r²SCAN+D3(BJ) run on Cu2ThBr6 in P-31m (remark: doubtful) finished: direction-averaged hole mass m_h (harmonic mean) = 1.969 mₑ
WC run on LiNaGa2S4 in I-4 finished: direction-averaged hole mass m_h (harmonic mean) = 0.671 mₑ, highest Gamma-point phonon wavenumber of the calculated cell = 360.9 1/cm
DFT-PBEsol run on KAg2PO4 in I-42m finished: direction-averaged hole mass m_h (harmonic mean) = 1.090 mₑ
DFT-r2SCAN run on BeMg3O4 in I-42m (remark: doubtful) finished: direction-averaged hole mass m_h (harmonic mean) = 1.159 mₑ
r²SCAN+D3(BJ) run on Sc2SiGeS6 in R3 finished: direction-averaged hole mass m_h (harmonic mean) = 3.990 mₑ
r²SCAN+D3(BJ)-ATM run on B6NP5 in Pmm2 finished: direction-averaged hole mass m_h (harmonic mean) = 0.277 mₑ
optPBE-vdW run on BiSbS2O6F2 in Pm (remark: doubtful) finished: direction-averaged hole mass m_h (harmonic mean) = 1.724 mₑ
DFT-HSE06 run on aluminium vanadate (AlVO4) in F-43m (remark: doubtful) finished: direction-averaged hole mass m_h (harmonic mean) = 1.722 mₑ
DFT-PBEsol run on Y2InTaO7 in Ama2 (remark: doubtful) finished: direction-averaged hole mass m_h (harmonic mean) = 2.065 mₑ
DFT-r2SCAN run on Sr2Ca2Cd2P2BiSb in Cm finished: direction-averaged hole mass m_h (harmonic mean) = 0.321 mₑ
DFT-PBEsol run on Cd3HgZnSTe4 in Cm (remark: doubtful: the gap is so narrow that the bands may be inverted) finished: direction-averaged hole mass m_h (harmonic mean) = 0.075 mₑ
MS-PBEl run on Ag2Cu2TiTe4 in I-42m finished: direction-averaged hole mass m_h (harmonic mean) = 0.565 mₑ
DFT-HSE06 run on Hf5SnSe12 in F222 finished: direction-averaged hole mass m_h (harmonic mean) = 0.541 mₑ
DFT (LDA) run on MgCd2Zn2Se5 in I-4m2 finished: direction-averaged hole mass m_h (harmonic mean) = 0.220 mₑ
DFT-r2SCAN run on RbPbSbBr4Cl2 in C2 (remark: doubtful) finished: direction-averaged hole mass m_h (harmonic mean) = 3.112 mₑ
DFT-r2SCAN run on CsLuTe2 in R-3m finished: direction-averaged hole mass m_h (harmonic mean) = 0.344 mₑ
DFT-r2SCAN run on Sn3SbO4F3 in R3 finished: direction-averaged hole mass m_h (harmonic mean) = 2.263 mₑ
AM05 run on ZnAl4As4S in R3m finished: direction-averaged hole mass m_h (harmonic mean) = 0.297 mₑ
N12 run on K2GeCl6 in I4/m (remark: doubtful) finished: direction-averaged hole mass m_h (harmonic mean) = 1.693 mₑ
r²SCAN+D3(BJ)+SOC run on Cd2HgZnTeSe2S in Pm (remark: doubtful) finished: direction-averaged hole mass m_h (harmonic mean) = 0.162 mₑ
DFT (LDA) run on ZnIn3PSe4 in P1 finished: direction-averaged hole mass m_h (harmonic mean) = 0.235 mₑ
GAM run on Cs2KRbSeS in I212121 (remark: doubtful) finished: direction-averaged hole mass m_h (harmonic mean) = 2.595 mₑ
DFT-r2SCAN run on InAl3P2Sb2 in Cm finished: direction-averaged hole mass m_h (harmonic mean) = 0.294 mₑ, highest Gamma-point phonon wavenumber of the calculated cell = 390.1 1/cm
DFT-PBEsol run on Sc5InN6 in Pmmm finished: direction-averaged hole mass m_h (harmonic mean) = 0.405 mₑ, Hill shear modulus = 146.0 GPa, Hill Young's modulus E_H = 354.6 GPa, Hill-averaged Poisson ratio = 0.215, isotropic aggregate V_P = 8.852 km/s